First-principles data

When In3GaAs2SbP (C2) is calculated with GGA-PBEsol, the E_mix (ref. In₃GaAs₂Sb₂ and In₃GaAs₂P₂, both Pmm2) is 5.811 meV/atom.